Compound	System	Theory	Remark	Result
an extra N atom in amorphous Ti35Al15N50	in one cell, at the most stable site, with nearby atoms Al 1.88, Ti 2.05, Ti 2.08, Ti 2.09, Ti 2.09 Å away, without zero-point energy	r2SCAN meta-GGA	not checked against measurements; a learned potential made the glass	solution energy E_sol at the lowest-energy site (per atom, referenced to N₂ gas) -1.98 eV
an extra H atom in amorphous Ru72B28	in one cell, at the most stable site, with nearby atoms Ru 1.88, Ru 1.91, Ru 1.91, Ru 1.97, Ru 2.29 Å away, without zero-point energy	RPBE on rescaled r2SCAN geometries	the same calculation in r2SCAN missed its lab check on diffusion barriers; a learned potential made the glass	solution energy E_sol at the lowest-energy site (per atom, referenced to H₂ gas) 0.28 eV
an extra He atom in amorphous WSi2	mean over cells, without zero-point energy	PBEsol on rescaled r2SCAN geometries	not checked against measurements; a most stable site has a host atom moved to another place, and a lower one may have been missed; a learned potential made the glass	minimum solution energy per He atom, referenced to gaseous He 1.17 eV
one additional F atom incorporated in an amorphous Cu₅₀Ta₅₀ matrix	1 cell, minimum-energy site, neighbor distances d(Ta) = 2.14, 2.17, 2.24, 2.53 Å, excl. ZPE	r2SCAN meta-GGA	not checked against measurements; a learned potential made the glass	solution energy E_sol at the lowest-energy site (per atom, referenced to F₂ gas) -2.30 eV
one additional Ar atom incorporated in an amorphous Ta₃₆Si₁₄N₅₀ matrix	in one cell, at the most stable site, with nearby atoms N 2.59, N 2.64, N 2.68, N 2.70, Ta 2.85, Si 2.87, N 2.88, N 2.90, Ta 2.93, N 2.95, Si 2.97, Ta 3.12, Ta 3.16, Ta 3.41 Å away, without zero-point energy	r2SCAN meta-GGA	not checked against measurements; the glass itself settled at a site, which makes this unsure; a learned potential made the glass	minimum solution energy per Ar atom, referenced to gaseous Ar 2.92 eV
an extra O atom in amorphous Ta39Al14N47	in one cell, at the most stable site, with nearby atoms Al 1.82, Ta 2.08, Ta 2.15, Ta 2.17 Å away, without zero-point energy	r2SCAN meta-GGA	not checked against measurements; the glass itself settled at a site, which makes this unsure; a most stable site has a host atom moved to another place, and a lower one may have been missed; a learned potential made the glass	E_sol (most stable site, per atom, vs. triplet O₂ gas) -4.72 eV
one additional Cl atom incorporated in an amorphous Ti₃₅Al₁₅N₅₀ matrix	in one cell, at the most stable site, with nearby atoms Ti 2.39, Ti 2.47, Ti 2.52, Al 2.71, N 2.72, Ti 2.90, Ti 2.95 Å away, without zero-point energy	PBEsol on rescaled r2SCAN geometries	not checked against measurements; a most stable site has a host atom moved to another place, and a lower one may have been missed; a learned potential made the glass	solution energy E_sol at the lowest-energy site (per atom, referenced to Cl₂ gas) -1.41 eV
an extra S atom in amorphous Ru50Ta50	in one cell, at the most stable site, with nearby atoms Ru 2.33, Ru 2.39, Ta 2.44, Ta 2.46, Ta 2.48, Ru 2.50, Ta 2.76, Ru 2.82 Å away, without zero-point energy	RPBE on rescaled r2SCAN geometries	not checked against measurements; a learned potential made the glass	E_sol (most stable site, per atom, vs. triplet S₂ gas) -1.57 eV
one additional N atom incorporated in an amorphous Ta₄N matrix	in a single cell, at the most stable site, nearest Ta atoms at 2.14, 2.15, 2.18, 2.20, 2.27, 2.30 Å, bare DFT energy without ZPE	PBEsol on rescaled r2SCAN geometries	not checked against measurements; a learned potential made the glass	solution energy E_sol at the lowest-energy site (per atom, referenced to N₂ gas) -2.93 eV